Simulation summary

lutetium-doped wurtzite GaN (8.33% of cation sites) ((0001) film at -1% biaxial strain, one quasi-random Ga44Lu4N48 cell, uniform polarization reversal through the layered hexagonal structure) was studied in r2SCAN+rVV10 (remark: not checked against measurements), where its energy barrier for polarization reversal equals 567.0 meV per formula unit, its energy of the switched state referenced to the as-built state, dopants staying on the same sites equals 0.1 meV per formula unit and its half of the polarisation reversal 2P_s along the c-axis equals 133.0 μC/cm².
Within LAK on r2SCAN geometries, an O atom (bonded to 3 In and 1 Zn; 3.95 Å from the defect) at an O vacancy (charge 0; the missing O was bonded to 2 In and 1 Zn; nearest metals In at 1.7 Å, In at 1.9 Å, Zn at 2.1 Å, In at 3.4 Å and In at 3.5 Å) in amorphous oxide with a metal composition of In:Ga:Zn = 10:1:1 (remark: such values missed their lab check; a learned potential made the glass; it may ionize in a larger cell) is found to have a ¹⁷O quadrupole coupling C_Q (eQV_zz/h) of -1.50 MHz.
gadolinium-doped wurtzite GaN (16.7% of cation sites) ((0001) film at 0% biaxial strain, one quasi-random Ga40Gd8N48 cell) was studied in r2SCAN+rVV10 (remark: this method missed its lab check), where its ε_∞,⊥ equals 5.89 and its high-frequency dielectric constant parallel to the c axis equals 5.98.
A Zn atom (bonded to 4 O; to 5 O without the defect; 2.13 Å from the defect) at an O vacancy (charge 0; the missing O was bonded to 1 In, 1 Ga and 2 Zn; nearest metals In at 1.7 Å, Zn at 1.9 Å, Zn at 2.1 Å, Ga at 2.6 Å and In at 3.3 Å) in InGaZnO4 in the amorphous phase was studied in HSE06 on r2SCAN geometries (remark: such values missed their lab check; a learned potential made the glass), where its C_Q(⁶⁷Zn) equals 16.0 MHz.
C49 HfSi2 was studied in PBEsol (remark: not checked against measurements), where its Sharvin conductance per unit area through the (001) plane equals 0.401 ×10¹⁵ S/m², its Sharvin conductance per unit area through the (100) plane equals 0.347 ×10¹⁵ S/m², its Sharvin conductance per unit area through the (010) plane equals 0.225 ×10¹⁵ S/m², its Sharvin conductance per unit area through the (110) plane equals 0.342 ×10¹⁵ S/m², its Sharvin conductance per unit area through the (101) plane equals 0.372 ×10¹⁵ S/m² and its Sharvin conductance per unit area through the (011) plane equals 0.393 ×10¹⁵ S/m².
Within PBEsol, a supported Mo_4 cluster on hydroxylated α-Al2O3(0001) at a bridging-OH density of 15.3 nm⁻² (lowest form found, unreacted with the surface) (remark: the same calculation in r2SCAN+rVV10 missed its lab check) is found to have a formation energy per atom with respect to bulk metal of 3.55 eV, a binding energy per atom relative to free atoms (positive = bound) of 3.57 eV and an energy required to break up into separate 2- and 2-atom clusters on the surface of 2.63 eV.
Within r2SCAN+rVV10, S adsorbed on clean Ru(0001), coverage 11.9 nm⁻² (0.76 nm² cell) (remark: a rebuilt layer, which a real surface needn't reach; this method missed its lab check on level shifts) is found to have a work function of 5.23 eV and a ΔΦ relative to the unmodified surface of 0.15 eV.
a vacuum-separated Hf0.5Zr0.5O2 (112) slab containing 5 cation planes and constructed from the tetragonal structure (space group P42/nmc) (indexed on a 3.6 × 3.6 × 5.2 Å cell, Hf and Zr in alternate planes, bare) was studied in r2SCAN+rVV10 (remark: not checked against measurements; the film left that phase as it relaxed, and what it became depends on the search), where its bond length averaged over cation layer 1 as counted from each of the two surfaces equals 2.092 Å, its bond length averaged over cation layer 2 as counted from each of the two surfaces equals 2.114 Å and its bond length averaged over cation layer 3 as counted from each of the two surfaces equals 2.187 Å.